First-principles data

[r2SCAN+SOC] Hf6Zr2Mn [P-62m], Ta substituting for Zr, 1 in 6 (remark: doubtful: it includes the strain energy of another functional's geometry): energy of substitution = 0.22 eV
[PET-OMAD-S (machine-learned potential)] ScTl2BiS4 [P2/m], lead dopant on a bismuth site, 1 of 4 replaced: energy of substitution = 0.20 eV
[LDA] CoPtGe4 [R-3m], Ga substituting for Pt, 1 in 4 (remark: doubtful: it includes the strain energy of another functional's geometry): energy of substitution = 1.78 eV
[HSE06] LaSc3Al8 [Cm], hafnium dopant on a scandium site (next to 12 Al, 3 La and 1 Sc), 1 of 9 replaced: energy of substitution = 0.42 eV
[HSE06] HfTiGe [P31m], Zr substituting for Hf, 1 in 9 (remark: doubtful: it includes the strain energy of another functional's geometry): energy of substitution = -0.24 eV
[OFR2] C15 ZrMo2 [Fd-3m], niobium dopant on a zirconium site, 1 of 8 replaced (remark: doubtful: it includes the strain energy of another functional's geometry): energy of substitution = 0.64 eV
[vdW-DF-cx] LiFeO3 [P1], ruthenium dopant on an iron site (site 2 of 2), 1 of 6 replaced (remark: not the ground state; doubtful: it includes the strain energy of another functional's geometry): energy of substitution = 0.60 eV
[HSE06] Co2PdSi2 [P4/mbm], germanium dopant on a silicon site, 1 of 12 replaced (remark: doubtful: it includes the strain energy of another functional's geometry): energy of substitution = 0.90 eV
[PET-OMat-S (machine-learned potential)] AsP, antimony dopant on an arsenic site in a sheet, 1 of 16 replaced: energy of substitution = 0.18 eV
[PBEsol] alpha′-Ag3In [Pm-3m], mercury dopant on an indium site, 1 of 8 replaced: energy of substitution = 0.13 eV
[PBEsol] HfTaVSi6 [P2], Nb substituting for Ta, 1 in 4: energy of substitution = -0.21 eV
[HSE06] SnBi4S7 [P-3m1], Cl substituting for S (site 2 of 4), 1 in 21 (remark: doubtful: it includes the strain energy of another functional's geometry): energy of substitution = -0.07 eV
[PBEsol] BeCdSe2 [Pna21], I substituting for Se (site 1 of 2), 1 in 16: energy of substitution = 1.98 eV
[HSE06] La6BiSb3Te2 [P-1], potassium dopant on a lanthanum site (next to 1 Bi, 3 Sb and 2 Te), 1 of 18 replaced: energy of substitution = 1.78 eV
[r2SCAN+SOC] Ca2IrB [R3m], carbon dopant on a boron site, 1 of 13 replaced (remark: doubtful: it includes the strain energy of another functional's geometry): energy of substitution = 1.66 eV
[MS-PBEl] Pd2SbTe3 [P-3], Bi substituting for Sb, 1 in 6 (remark: doubtful: it includes the strain energy of another functional's geometry): energy of substitution = 0.13 eV